First-principles data

| compound | space group | case | functional | remark | result |
|---|---|---|---|---|---|
| tetragonal Sr₂ScO₃Cl | P4/nmm | point defect Cuᵢ⁰, cell size N_atoms = 28 | PBEsol+U | doubtful: the moment doesn't fit the electron count, so bands are partly filled on this k-mesh | total magnetic moment per cell 0.782 Bohr magnetons; largest local magnetic moment (spin contribution) 0.323 Bohr magnetons |
| RuCo5Al6 | Cmmm | (010) surface, 18.1 Å film | DFT (PBEsol) | - | surface energy 2.59 J m⁻² |
| SrCa2PSb | P4mm | - | SevenNet-l3i5 (machine-learned potential) | doubtful: it relaxed to a cell whose proportions differ from the given one's by over 8% | VRH shear modulus G 9.87 GPa; Hill Young's modulus EH 26.24 GPa; elastic stiffness coefficient c11 54.78 GPa; elastic stiffness coefficient c12 14.28 GPa; elastic stiffness coefficient c13 19.28 GPa; elastic stiffness coefficient c33 26.96 GPa |
| monoclinic ZrTeSe₄ | P2/m | - | HSE06+D3 | - | cell parameter a 6.261 angstrom; b lattice parameter 3.842 angstrom; c 6.777 angstrom; calculated density 5.447 g/cm^3; average nearest-neighbor distance 2.705 angstrom; lattice angle β of the conventional cell 90.53 degrees |